First-principles data

RbCaClBr2 in Cmcm was studied in TASK, where its me* equals 0.93 m₀.
zinc metasilicate in R32, #155 (-1.5% biaxial strain parallel to (0001)) was studied in r2SCAN, where its me* equals 0.34 m₀.
MgPb3Se2Te2 in R3m, #160 was studied in r2SCAN, where its me* equals 0.23 m₀.
Within r2SCAN, In2SbAsS6Se2 in P1 (remark: doubtful) is found to have a me* of 0.94 m₀.